Computed values

Al₂TeS₄ [I4/m] by r2SCAN → average Bader charge of Al 2.34 e, average Bader charge of Te 0.70 e, average Bader charge of S -1.34 e
FrPa₂F₁₁ [Ibam] by r2SCAN → d_NN(Pa–F) 2.07 Å, d_NN(Fr–F) 3.11 Å
Rb₄Tb₃BiS₈ [R3̄m] by r²SCAN+rVV10 → m_e* 0.65 m_0
C10H8ClNO [P-1] by r²SCAN+rVV10 → C 2p electron count per atom (filled states) 2.7, VBM-referenced center of mass of the occupied C 2p partial DOS -4.70 eV, H 1s electron count per atom (filled states) 0.6, VBM-referenced center of mass of the occupied H 1s partial DOS -5.40 eV, O 2p electron count per atom (filled states) 4.7, VBM-referenced center of mass of the occupied O 2p partial DOS -3.44 eV
Co₇Ni₃ [Amm2] by r2SCAN → compression modulus 217 GPa
GeVSe₄ [P2/m] by r²SCAN+rVV10 → average Bader charge of Ge 0.98 e, average Bader charge of V 1.43 e, average Bader charge of Se -0.60 e
CaPtF6 [R-3] by r2SCAN → ΔH_f -2.59 eV per atom
K₂Co₂PdSe₄ [Fmmm] by r²SCAN shifted to the HSE06 gap → computed excess of the optical onset over the energy gap 0.19 eV, threshold energy for direct absorption of 10 per micrometer 1.94 eV, direct absorption coefficient at 589 nm 13 per μm, theoretical maximum power conversion efficiency of a 0.5 μm thick solar cell from direct absorption 23.5 %
Ca₂MgSb₂ [Cmc2₁] by r²SCAN+rVV10 → average Bader charge of Ca 1.41 e, average Bader charge of Mg 1.53 e, average Bader charge of Sb -2.18 e
Ta₅Nb [Cmmm] by r2SCAN → C11 275 GPa, C12 160 GPa, C13 162 GPa, C22 283 GPa, C23 150 GPa, C33 283 GPa
Ta₄AuZnC₂ [P6̄m2] by r2SCAN → ε′(633 nm) 3.0, imaginary relative permittivity (2nk) at 633 nm 19
K₂B₄O₅(OH)₄·H₂O [P1̄] by r2SCAN → C44 15.2 GPa, C55 12.1 GPa, C66 13.6 GPa, C14 -1.7 GPa, C15 -4.3 GPa, C16 1.0 GPa